First-principles data

compound  symmetry  case  method  remark  result
amorphous form of InGaZnO4  -  Zn atom (bonded to 4 O; 1.82 Å from the defect) at an O vacancy (charge 0; the missing O was bonded to 1 In and 3 Zn; nearest metals Zn at 1.6 Å, In at 1.7 Å, Zn at 1.8 Å, Zn at 2.8 Å and Zn at 3.3 Å)  HSE06 on r2SCAN geometries  such values missed their lab check; a learned potential made the glass; includes a lasting rearrangement of the glass  zinc-67 quadrupolar coupling C_Q -18.9 MHz
3C-SiC  F-43m  Re on C's site, in the growth that favours it most, with chemical potentials relative to the elements of -0.12 eV for Re and 0 eV for C  r2SCAN with HSE06 band edges  not converged with the cell's size; not checked against measurements  E_f(q = +2, EF = E_VBM) 5.55 eV; E_f(q = +1, EF = E_VBM) 6.42 eV; E_f(q = 0, EF = E_VBM) 8.35 eV; E_f(q = -1, EF = E_VBM) 10.82 eV; energy of defect formation with the Fermi level at the gap centre 7.54 eV
the gas-phase dissociative ionization e⁻ + MnI(CO)2 → Mn(CO)2 + I⁺ + 2 e⁻  -  -  PBE0-D3(BJ)//ωB97X-D3(BJ)  not checked against measurements; includes a large, rough spin-orbit shift  thermodynamic threshold (T = 0 K) 13.31 eV
a free-standing (110) film of 6 cation layers cut from tetragonal (P42/nmc) Hf0.5Zr0.5O2  -  indexed on a 3.6 × 3.6 × 5.2 Å cell, Hf and Zr in alternate planes, with 2 NH3 taken up on each face per 26 Å² cell  r2SCAN+rVV10  not checked against measurements; it may have no barrier to the lower form; only metastable  layer-resolved ECoN averaged over both slab faces, cation layer 1 from the surface 6.7; layer-resolved ECoN averaged over both slab faces, cation layer 2 from the surface 6.6; layer-resolved ECoN averaged over both slab faces, cation layer 3 from the surface 6.8
gaseous BMe2(PH3)  -  name: dimethyl(phosphine)boron  CCSD(T)//ωB97X-D3(BJ)  not checked against measurements  vertical ionisation energy (VIE) 6.00 eV; adiabatic ionisation energy 5.53 eV; adiabatic EA 0.45 eV; vertical detachment energy (VDE) of the anion 2.34 eV
Al/Rh-terminated RhAl(110) with adsorbed AlH(CH3)2F  -  -  RPBE//rev-vdW-DF2  the same calculation in rev-vdW-DF2 missed its lab check; a pose with a barely broken bond is lower; some starts fell apart, so it may be short-lived  E_form using solid Al and CH4, HF and H2 gases as references -0.89 eV
Ta-doped 2H-MoTe2 (P63/mmc) with 3.12% of Mo sites substituted (4.1×10²⁰ cm⁻³)  -  bulk layered crystal, periodic array of neutral dopants, at the undoped r2SCAN+rVV10 lattice, no spin-orbit coupling  LAK on r2SCAN+rVV10 geometries  the same calculation in HSE06 missed its lab check  rigid-band optical mass of the undoped host at the same hole density 1.14 m0; unscreened ħω_p (undoped host, rigid bands, same hole concentration) 0.700 eV
C  Fd-3m  substitutional Mg dopant (MgC), charge -1, spin 1/2, about C3v symmetry, nucleus: Mg with 12 C at 1.83 to 2.57 Å, part of the defect, 1.88 Å from the atom with the most spin  r2SCAN on HSE06 geometries  -  e²qQ/h for ²⁵Mg 28.9 MHz; local spin population from Voronoi analysis 0.060 electrons
CH2CO adsorbed on Si-terminated MnP-type RhSi(011) (axes b < a < c)  -  -  r2SCAN+rVV10//rev-vdW-DF2  the same calculation in rev-vdW-DF2 missed its lab check  adsorbate binding energy (negative = attractive) -1.94 eV; formation energy relative to CH4(g), H2O(g) and H2(g) 2.35 eV
interstitial oxygen in amorphous indium gallium zinc oxide (In:Ga:Zn = 1:3:6)  -  at a site where it rests at charge 0 as a peroxide ion, with O bonded to Zn at 2.04 Å, In at 2.27 Å, Zn at 2.34 Å, and O bonded to Zn at 1.99 Å, Zn at 2.12 Å, Fermi level at the conduction band minimum, against ½O2  HSE06  a learned potential made the glass; not checked against measurements, and a related check on crystals missed; a single hole may be bound too weakly; one site in one model  E_f (q = -1) 0.13 eV
amorphous 1:4:1 indium-gallium-zinc oxide  -  In atom (with a share of the trapped electrons; neighbours O at 2.09, 2.25, 2.34 and 2.45 Å; nearest metal Ga at 2.61 Å; 1.09 Å from the defect) at an O vacancy (charge 0; the missing O was bonded to 1 In and 2 Ga; nearest metals In at 1.1 Å, Ga at 1.5 Å, Ga at 3.2 Å, Ga at 3.3 Å and Ga at 3.4 Å)  HSE06 ΔSCF on r2SCAN geometries  not checked against measurements; a learned potential made the glass; includes a lasting rearrangement of the glass  In 3d core-level binding energy shift relative to the In average in the defect-free film 0.02 eV
gaseous Rh(C2H4)(CO)  -  name: carbonyl(ethylene)rhodium  ωB97M-V//ωB97X-D3(BJ)  not checked against measurements  vertical ionisation energy (VIE) 8.03 eV; vertical detachment energy (VDE) of the anion 1.63 eV
bare cubic TaN(100), distorted  -  surface Ta atom (bonded to 5 N, and to Cl of the adsorbate; 0.5 Å below the adsorbate-free surface's top heavy atom) beside reacted HCl (split into Cl (on Ta) and H (on Ta)), coverage 0.65 per nm²  r2SCAN ΔSCF on r2SCAN+rVV10 geometries  its lab check passed, but had no case like this; the thin slab distorts; the surface is metastable, as it has a lower form; the slab is probably too thin, so it may be 0.4 eV off; other products may be lower  Ta 4f7/2 binding energy shift relative to the substrate peak 0.10 eV; Ta 4f7/2 initial-state shift vs. the substrate line 0.03 eV; Ta 4f7/2 core-level shift from the substrate line (final-state part only) 0.07 eV
Si DB with three Si nearest neighbours near the interface of Si(001)/SiO2/HfO2  -  0.6 Å into the Si from interface 4, the lower (001) face of Si against SiO2, total charge 0, reaction: Si-F + H2O → Si-OH + HF  HSE06 + transition-state theory with a kT/h prefactor  one path at one site in one model; not checked against measurements  order of magnitude, log10(k/s⁻¹), of the forward rate with zero-point vibrational energy correction at 125 °C -3.3; order of magnitude, log10(k/s⁻¹), of the forward rate with zero-point vibrational energy correction at 400 °C 3.6; log10 of the backward rate constant in s⁻¹, including ZPE correction, at 125 °C 0.6; log10 of the backward rate constant in s⁻¹, including ZPE correction, at 400 °C 5.8
surface reaction ScCl3(ads) + AlI2(ads) → AlClI2(ads) + ScCl2(ads) on Al/Sc-terminated Al3Sc(111)  -  -  optB88-vdW//rev-vdW-DF2  this method puts whole depositions too far uphill  reaction energy with each species adsorbed separately 0.67 eV
gas-phase dissociative ionization e⁻ + Nb(O)Me3 → NbMe3 + O⁺ + 2 e⁻  -  -  CCSD(T)//ωB97X-D3(BJ)  not checked against measurements; a large triples correction  thermodynamic threshold (T = 0 K) 21.75 eV